{"compound": "polar orthorhombic (Pca21) ZrO2 with Sc on 6.25% of the cation sites and W on 3.12% of the cation sites", "system": "stress-free, one quasi-random Zr29Sc2WO64 cell", "method": "HSE06", "remark": "not checked against measurements", "computed energy band gap (counting any defect levels) [eV]": 4.18}
{"compound": "AlAs (F-43m) with Si on 6.25% of the As sites (1.4×10²¹ cm⁻³)", "system": "periodic array of neutral dopants, at the undoped r2SCAN lattice, no spin-orbit coupling", "method": "TASK on r2SCAN geometries", "remark": "not checked against measurements", "E_V − E_F [eV]": 0.176, "distance of the Fermi level below the bottom of the conduction band [eV]": 2.406}
{"compound": "Hf2Si2O5N2 in the amorphous state", "system": "reaction Si-N + HCl → Si-Cl + H-N of one molecule with one Si-N bond, single site selected for low E_TS, d(Si–N) = 1.7 Å, attacked Si bonded to 3 O + 1 N, leaving N to 2 Si + 2 Hf at θ = 88°, 121°, 142° from this bond", "method": "PBE0-D3(BJ) on r2SCAN+rVV10 geometries", "remark": "barely checked against measurements; a learned potential made the glass; probably about 0.2 eV too low, to judge by coupled cluster on molecules; the search is unsure in glasses with a metal; the highest of 2 saddles; the attacked bond doesn't fully break", "energy of the transition state with respect to the separated reactants (free molecule and glass) [eV]": 0.77}
{"compound": "reaction AlH3(N(CH3)3)* → AlH3* + N(CH3)3* on Al-terminated Al3Ta(110) precovered with 17.2 Al per nm²", "system": "supercell area of 1.4 nm²", "method": "harmonic transition-state theory on rev-vdW-DF2", "remark": "this method missed its lab check on clean surfaces' barriers; may be too fast, as any rise to the separated fragments isn't counted", "log10 of the forward rate coefficient in s⁻¹ at 200 °C": 5.3, "log10 of the forward rate coefficient in s⁻¹ at 300 °C": 6.7, "log10 of the forward rate coefficient in s⁻¹ at 400 °C": 7.7, "log10 of the reactive uptake coefficient per gas-surface collision at T = 300 °C": -4.4}
{"compound": "non-crystalline SiO2 with OH, rearranged, then with added HCl at an areal density of 2.8 nm⁻²", "system": "recoil ejection of Cl from the surface, kick along the outward normal to the Cl atom, which has no covalent bonds to the surface and lies 0.25 Å below the highest atom, 1.45 nm² cell at 0 K", "method": "RPBE on r2SCAN geometries", "remark": "not checked against measurements; it's an ion on the surface but leaves neutral, so this includes moving an electron; a learned potential made the glass", "vertical dissociation energy for removing a neutral chlorine atom at fixed geometry [eV]": 5.30}
{"compound": "titanium trialuminide (Al3Ti)", "space_group": "I4/mmm", "system": "antisite disorder, D0_22 structure, long-range order parameter S = 0.75 (S = 1 fully ordered, S = 0 random), ferromagnetic initial moments, static lattice, direction-averaged", "method": "LDA + Kubo-Greenwood on PBEsol geometries", "remark": "not checked against measurements; relaxed without spin", "residual resistivity ρ_↑ of the spin channel parallel to the initial magnetic moments [micro-ohm cm]": 320, "spin-down residual resistivity (spin antiparallel to the initial moments) [micro-ohm cm]": 320}
{"compound": "a-InGaZnO (In:Ga:Zn = 5:1:6)", "system": "In atom (bonded to 5 O at 2.09 to 2.36 Å), pristine structure from quench run 6", "method": "LAK on r2SCAN geometries", "remark": "such values missed their lab check, which had only other elements; a learned potential made the glass", "¹¹⁵In quadrupolar coupling constant C_Q [MHz]": -187}
{"compound": "aqueous reaction in which the HO2⁻ anion oxidizes the silicon–germanium bond of the SiGe model cluster Si(OH)3-Ge(GeH3)3", "system": "1 M etchant, +3 explicit H2O, multi-step oxidation", "method": "B3LYP-D4/C-PCM", "remark": "this method missed its lab check; a structure keeps a stray imaginary mode; ωB97M-V's barriers for Ge and SiGe are far above those from measured etch rates", "Gibbs free energy rise ΔG (25 °C, between the two barrier-defining points of ωB97M-V) [kJ/mol]": 44.4}